With LDA, we obtain for a neutral H interstitial in ZrNbAlC (P-6m2) (32-atom cell) an electronic density of states near the Fermi level (within about 0.4 eV) of 0.363 states/eV per atom.
Calculations on Ba₂SrCl₆ (P-62m) with PET-OMat-S (machine-learned potential) yield an E_form of -2.7 eV per atom.